Computed values

formula; system; method; remark; result
amorphous In-Zn-O with In:Zn = 5:1; "O atom (neighbours In at 2.07 Å (which has 5 O), In at 2.15 Å (6 O), In at 2.18 Å (6 O); 2.62 Å from the defect) at an O vacancy holding one H (charge -1; as H on metal; the missing O was bonded to 4 In; nearest metals In at 1.7 Å, In at 2.4 Å, In at 2.4 Å, In at 2.8 Å and Zn at 3.4 Å)"; DFT-r2SCAN; "such values missed their lab check; a learned potential made the glass; metals trap two of the electrons, and in HSE06 such forms are almost never as stable as charge +1"; "¹⁷O NMR quadrupolar coupling parameter C_Q 2.07 MHz; electric field gradient asymmetry parameter 0.80"
amorphous InGaZnO_x (In/Ga/Zn molar ratio 3/1/1); "O atom (bonded to 3 In and 2 Zn; to 3 In and 1 Zn without the defect; 2.79 Å from the defect) at an O vacancy holding two H (charge 0; as two H on metals; the missing O was bonded to 3 In and 1 Zn; nearest metals In at 2.1 Å, In at 2.1 Å, Zn at 2.3 Å, In at 2.5 Å and Zn at 2.9 Å)"; LAK on r²SCAN geometries; "such values missed their lab check; a learned potential made the glass"; ¹⁷O NMR quadrupolar coupling parameter C_Q -1.26 MHz
amorphous InGaZnO_x (In/Ga/Zn molar ratio 1/4/1); "O atom (bonded to 1 In and 2 Ga; 3.93 Å from the defect) at interstitial H (charge -1; as a hydroxyl; nearest metals Ga at 2.5 Å, Ga at 2.6 Å, In at 2.8 Å, Ga at 2.8 Å and Ga at 3.6 Å)"; HSE06 on r²SCAN geometries; "such values missed their lab check; a learned potential made the glass; metals trap two of the electrons, and in HSE06 such forms are almost never as stable as charge +1"; ¹⁷O NMR quadrupolar coupling parameter C_Q 3.60 MHz
amorphous Ga-Zn oxide (Ga:Zn = 5:1); O atom (bonded to 3 Ga at 1.83 to 1.96 Å), defect-free, quenched sample 7; DFT-r2SCAN; "such values missed their lab check; a learned potential made the glass"; "¹⁷O NMR quadrupolar coupling parameter C_Q 5.24 MHz; electric field gradient asymmetry parameter 0.20"
amorphous In-Ga-Zn oxide (In:Ga:Zn = 2:3:1); "O atom (bonded to 3 In; 3.09 Å from the defect) at an O vacancy (charge +2; the missing O was bonded to 1 In and 2 Ga; nearest metals In at 1.9 Å, Ga at 2.5 Å, Ga at 2.6 Å, Ga at 3.0 Å and Ga at 3.3 Å)"; LAK on r²SCAN geometries; "such values missed their lab check; a learned potential made the glass"; ¹⁷O NMR quadrupolar coupling parameter C_Q -4.44 MHz
amorphous Ga-Zn-O with Ga:Zn = 2:1; O atom (bonded to 2 Ga and 1 Zn at 1.83 to 1.93 Å) (the lower in coupling of 2 such), non-defective cell, melt-quench realization 8; HSE06 on r²SCAN geometries; "such values missed their lab check; a learned potential made the glass"; ¹⁷O NMR quadrupolar coupling parameter C_Q 4.89 MHz
amorphous In-Ga-O with In:Ga = 1:2; "O atom (bonded to 3 Ga; 3.78 Å from the defect) at interstitial H (charge -1; as a hydroxyl; nearest metals Ga at 2.4 Å, In at 2.8 Å, Ga at 2.9 Å, Ga at 3.1 Å and Ga at 3.4 Å)"; HSE06 on r²SCAN geometries; "such values missed their lab check; a learned potential made the glass; metals trap two of the electrons, and in HSE06 such forms are almost never as stable as charge +1"; ¹⁷O NMR quadrupolar coupling parameter C_Q 5.62 MHz
amorphous In-Ga oxide (In:Ga = 1:5); "O atom (bonded to 1 In and 2 Ga; 3.13 Å from the defect) at interstitial H (charge +1; as a hydroxyl; nearest metals Ga at 2.5 Å, Ga at 2.6 Å, In at 2.7 Å, Ga at 3.2 Å and Ga at 3.4 Å)"; HSE06 on r²SCAN geometries; "such values missed their lab check; a learned potential made the glass; includes a lasting rearrangement of the glass"; ¹⁷O NMR quadrupolar coupling parameter C_Q 6.72 MHz
amorphous In-Zn-O with In:Zn = 1:5; "O atom (bonded to 1 In and 3 Zn; 3.47 Å from the defect) at two interstitial H from a split H2 (charge 0; as one H on metal and a hydroxyl; the metals nearest to either H are Zn at 1.7 Å, Zn at 1.7 Å, Zn at 2.3 Å, Zn at 2.4 Å and Zn at 2.6 Å)"; LAK on r²SCAN geometries; "such values missed their lab check; a learned potential made the glass"; ¹⁷O NMR quadrupolar coupling parameter C_Q -2.62 MHz
amorphous Ga2O3; "O atom (bonded to 3 Ga; 3.76 Å from the defect) at an O vacancy (charge 0; the missing O was bonded to 2 Ga; nearest metals Ga at 1.4 Å, Ga at 1.6 Å, Ga at 2.7 Å, Ga at 3.6 Å and Ga at 3.6 Å)"; LAK on r²SCAN geometries; "such values missed their lab check; a learned potential made the glass; the sign means little, as η is near 1"; ¹⁷O NMR quadrupolar coupling parameter C_Q -4.78 MHz
amorphous InGaZnO_x (In/Ga/Zn molar ratio 2/1/3); "O atom (bonded to 3 In; 3.85 Å from the defect) at interstitial H (charge +1; as a hydroxyl; nearest metals In at 2.6 Å, Ga at 2.6 Å, In at 2.7 Å, In at 3.1 Å and In at 3.2 Å)"; HSE06 on r²SCAN geometries; "such values missed their lab check; a learned potential made the glass; includes a lasting rearrangement of the glass"; ¹⁷O NMR quadrupolar coupling parameter C_Q 5.89 MHz
amorphous InGaZnO_x (In/Ga/Zn molar ratio 1/2/1); "O atom (bonded to 2 In and 1 Ga; 2.97 Å from the defect) at an O vacancy (charge 0; the missing O was bonded to 1 In and 2 Ga; nearest metals Ga at 1.5 Å, Ga at 1.8 Å, In at 2.9 Å, In at 2.9 Å and Zn at 3.2 Å)"; HSE06 on r²SCAN geometries; "such values missed their lab check; a learned potential made the glass"; ¹⁷O NMR quadrupolar coupling parameter C_Q 4.56 MHz
amorphous In-Zn-O with In:Zn = 2:1; O atom (bonded to 2 In and 2 Zn at 1.89 to 2.28 Å), non-defective cell, melt-quench realization 3; HSE06 on r²SCAN geometries; "such values missed their lab check; a learned potential made the glass"; ¹⁷O NMR quadrupolar coupling parameter C_Q -3.49 MHz
amorphous InGaZnO_x (In/Ga/Zn molar ratio 1/3/6); "O atom (bonded to 2 In and 2 Zn; 3.51 Å from the defect) at interstitial H (charge -1; as a hydroxyl; nearest metals Zn at 2.5 Å, Zn at 2.6 Å, In at 2.7 Å, In at 2.8 Å and In at 3.1 Å)"; DFT-r2SCAN; "such values missed their lab check; a learned potential made the glass; metals trap two of the electrons, and in HSE06 such forms are almost never as stable as charge +1"; "¹⁷O NMR quadrupolar coupling parameter C_Q 3.32 MHz; electric field gradient asymmetry parameter 0.23"
amorphous In-Ga-O with In:Ga = 1:1; "O atom (bonded to 1 In and 2 Ga; 2.82 Å from the defect) at an O vacancy holding one H (charge -1; as H on metal; the missing O was bonded to 1 In and 3 Ga; nearest metals In at 1.5 Å, Ga at 1.7 Å, Ga at 2.1 Å, Ga at 2.7 Å and Ga at 3.0 Å)"; DFT-r2SCAN; "such values missed their lab check; a learned potential made the glass; metals trap two of the electrons, and in HSE06 such forms are almost never as stable as charge +1; includes a lasting rearrangement of the glass"; "¹⁷O NMR quadrupolar coupling parameter C_Q 6.27 MHz; electric field gradient asymmetry parameter 0.19"
amorphous Ga-Zn-O with Ga:Zn = 1:5; "O atom (bonded to 1 Ga and 3 Zn; 3.01 Å from the defect) at an O vacancy (charge +2; the missing O was bonded to 1 Ga and 2 Zn; nearest metals Zn at 2.2 Å, Zn at 2.3 Å, Ga at 2.7 Å, Ga at 3.1 Å and Zn at 3.3 Å)"; LAK on r²SCAN geometries; "such values missed their lab check; a learned potential made the glass; includes a lasting rearrangement of the glass"; ¹⁷O NMR quadrupolar coupling parameter C_Q -1.73 MHz